DFT results

We ran transition-state theory on optB88-vdW//r²SCAN+rVV10 (no better than guessing on published processes) on the initial uptake of RuO4 after the inhibitor aniline (100 Pa; a full layer wherever it stays) on bare Ru(0001) versus amorphous SiO2 with 4.1 OH per nm² (precursor at 10 Pa) (remark: r2SCAN+rVV10 missed its lab check on sticking probabilities; first steps on ideal surfaces, not a film's selectivity; one patch of a glass that a learned potential made; the limits are for a further step that takes 1 s or no time; the slab has a lower form; this approach missed its lab check on selectivity; uptake on Ru(0001) may be too high) and found that its log10 uptake-rate ratio, Ru(0001) over SiO<sub>2</sub>, at 150 °C (lower bound) is 10.1, its log10 uptake-rate ratio, Ru(0001) over SiO<sub>2</sub>, at 250 °C (lower bound) is 9.0, its log10 uptake-rate ratio, Ru(0001) over SiO<sub>2</sub>, at 350 °C (lower bound) is 8.2, its upper estimate of log10 of the uptake rate on Ru(0001) relative to SiO<sub>2</sub> at 150 °C is 22.2, its upper estimate of log10 of the uptake rate on Ru(0001) relative to SiO<sub>2</sub> at 250 °C is 21.1 and its upper estimate of log10 of the uptake rate on Ru(0001) relative to SiO<sub>2</sub> at 350 °C is 20.3.
We ran LAK on r²SCAN+rVV10 geometries on 2H-WS2 (P63/mmc) with V on 12.5% of the W sites (2.3×10²¹ cm⁻³) (bulk layered crystal, periodic array of neutral dopants, at the undoped r2SCAN+rVV10 lattice, no spin-orbit coupling) (remark: not checked against measurements) and found that its mean energy of the second-lowest V d level in the valence band (above the valence band edge) is -0.600 eV, its bottom of the second-lowest V d level in the valence band (above the valence band edge) is -0.780 eV, its top of the second-lowest V d level in the valence band (above the valence band edge) is -0.030 eV, its filling of the second-lowest V d level in the valence band is 51 % and its share on V of the second-lowest V d level in the valence band is 31 %.
When a surface Ru atom (bonded to 2 H and 9 Ru; 1.2 Å below the adsorbate-free surface's top heavy atom) beside the adsorbed product of the step H2 → H* + H* (H2 dissociates at a bond to H) on O-precovered Ru(0001) (0.25 ML, hcp sites, 2×2) (coverage 0.99 per nm²) is calculated with r²SCAN ΔSCF on r²SCAN+rVV10 geometries (remark: the product may have lower forms), the BE(Ru 3d5/2) relative to the Fermi edge with single-line experimental calibration is 279.55 eV, the E<sub>B</sub>(Ru 3d5/2) − E<sub>B</sub>(substrate Ru 3d5/2) is -0.45 eV, the initial-state contribution to the Ru 3d5/2 core-level shift relative to the substrate peak is -0.37 eV and the ΔBE_final(Ru 3d5/2) vs. substrate peak is -0.08 eV.
We ran HSE06 ΔSCF on r²SCAN geometries on the vacancy–F complex (V<sub>C</sub>–F<sub>C</sub>) in 4H-SiC (4H polytype, charge +3, on the C site with 4 Si at 1.89 Å and the C site with 4 Si at 1.88 to 1.90 Å, atom: F with 3 Si at 1.83 to 2.28 Å, part of the defect) (remark: such values missed their lab check, which had only other elements) and found that its F 1s core-level binding energy shift relative to substitutional F on the C site in charge state +1 is 0.84 eV.
When P substituting for Ge at the 30° Shockley partial in Ge (Fd-3m) (Burgers vector 1/6⟨112⟩, line along ⟨110⟩, glide plane (111), core structure: glide set, with its core atoms paired along the line, one defect per 16.1 Å of line) is calculated with r²SCAN (remark: this method missed its lab check in Si), the binding energy to the dislocation (positive = attractive) at a Fermi level 0.09 eV above the VBM is 0.28 eV and the binding energy to the dislocation (positive = attractive) at a Fermi level 0.23 eV above the VBM is 0.28 eV.
We ran PBEsol (partly with r²SCAN force constants) + T-matrix and Boltzmann transport on F on a lattice site in C (Fd-3m) (neutral, 1 unpaired electron) (remark: the same calculation in r2SCAN missed its lab check; leaves out scattering by the defect's spin or reorientation; from a small supercell, whose images affect the defect strongly) and found that its defect concentration giving Δκ<sub>L</sub>/κ<sub>L</sub>,0 = −10% at 300 K is 1.7e+18 cm⁻³ and its defect concentration giving Δκ<sub>L</sub>/κ<sub>L</sub>,0 = −50% at 300 K is 2.3e+19 cm⁻³.
When (ethylcyclopentadienyl)(pyrrolyl)ruthenium adsorbed on hydroxylated m-ZrO<sub>2</sub>(-111) with 4.5 × 10¹⁴ bridging OH/cm² (1.33 nm² cell) is calculated with ωB97M-V//r²SCAN+rVV10 (remark: not checked against measurements), the energy of molecular adsorption, with negative values meaning bound is -1.80 eV.
We ran PBEsol on rescaled r²SCAN geometries on a free-standing wire, 1.06 nm across and running along [100], of RhSi (P2<sub>1</sub>3) (32 atoms per repeat, as Rh16Si16) (remark: not checked against measurements) and found that its energy ΔE above the bulk crystalline phase (T = 0 K) is 0.586 eV per atom and its surface excess energy based on nominal area at 0 K is 1.94 J/m2.
We ran DFT-LDA on an anatase cell of 8 TiO<sub>2</sub> units in which barium replaces 1 of the titanium atoms and fluorine replaces 2 of the oxygen atoms (lowest arrangement found, stress-free) (remark: the same calculation in r2SCAN+rVV10 missed its lab check; the rutile cell is partly reconstructed; these methods wrongly put other TiO2 phases below rutile) and found that its energy with the rutile phase taken as zero is -152.0 meV per formula unit.
We ran G0W0@r²SCAN + r²SCAN relaxation energies on a Cu interstitial defect in MgAl<sub>2</sub>O<sub>4</sub> spinel (remark: a lower state may be missing; less sure for a partly filled d or f shell; the host's gap may be too narrow; not converged with the cell's size; not checked against measurements) and found that its E(2+/1+) - E<sub>VBM</sub> is 3.27 eV.
When the reaction of adsorbed Al(CH<sub>3</sub>)<sub>3</sub>Cl with adsorbed MoOCl<sub>2</sub> to form adsorbed Al(CH<sub>3</sub>)<sub>2</sub>Cl and MoO(CH<sub>3</sub>)Cl<sub>2</sub> on Mo(110) is calculated with harmonic transition-state theory on rev-vdW-DF2 (remark: this method missed its lab check on barriers; a bond is so stretched that an adsorbate may be little more than its pieces; close to its periodic image, so may depend on the cell's size; a lower path, on which other bonds change too, may exist; only an estimate, as no saddle converged), the log10(k<sub>rev</sub>/s⁻¹) at 300 °C, per site at unit coverages is 3.3.
When B on a lattice site in Si (charge -1, no free-carrier scattering, 1e20 defects/cm³, 300 K, relaxation-time approximation) is calculated with PBEsol (partly with r²SCAN force constants) + T-matrix and Boltzmann transport (remark: the same calculation in r2SCAN missed its lab check on dopants that give free carriers), the phonon frequency at 50% cumulative lattice thermal conductivity is 1.9 THz and the MFP below which phonons contribute 50% of the lattice thermal conductivity is 1000 nm.
When an O atom (bonded to 1 In, 1 Ga and 1 Zn; 3.04 Å from the defect) at interstitial H (charge -1; as H on metal; nearest metals In at 1.8 Å, Zn at 1.9 Å, Zn at 2.1 Å, Zn at 2.3 Å and In at 3.2 Å) in amorphous InGaZnO<sub>4</sub> quenched at 3 K/ps is calculated with LAK on r²SCAN geometries (remark: such values missed their lab check; a learned potential made the glass; usually not the lowest form at this charge; includes a lasting rearrangement of the glass), the ¹⁷O quadrupolar coupling constant C_Q is 4.48 MHz.
When a Zr adatom on Co(0001) is calculated with RPBE (remark: the same calculation in r2SCAN+rVV10 missed its lab check on barriers), the lowest hopping diffusion barrier is 0.190 eV.
We ran r²SCAN+rVV10 on the reaction O-[C4H12NSi]* + MoOCl4 → O-MoCl4(O[C4H12NSi])* at a full inhibitor layer of bis(dimethylamino)dimethylsilane (bound by SiMe2(NMe2)2 + H* → SiC4H12N* + C2H7N; 2.1 per nm²) on amorphous SiO2 with 4.1 OH per nm² (1.45 nm² cell) (remark: not checked against measurements; one patch of a glass that a learned potential made; the slab has a lower form) and found that its apparent barrier (transition state vs. separated reactants) is 1.20 eV and its ΔE, separated reactants → adsorbed products is -0.03 eV.
When Sc substituting for Hf in baddeleyite-type HfO<sub>2</sub> is calculated with DD-RSH-CAM, the nearest-neighbor Sc-O distance (charge state -1) is 2.05 Å and the displacement of Sc from the lattice site in charge state -1 is 0.03 Å.